zinc-blende carborundum, interstitial F (F(i)), in the q = +1 charge state; DFT-PBEsol (remark: from a small supercell, whose images affect the defect strongly; rough, as an atom is too loosely held to be harmonic); stretching force constant between F and C (the nearest C) 9.1 eV/Å²; stretching force constant between F and Si (the nearest Si) 15.8 eV/Å²; stretching force constant between F and C (the 2nd nearest C) 6.7 eV/Å²; stretching force constant between F and Si (the 2nd to 3rd nearest Si) 3.5 eV/Å²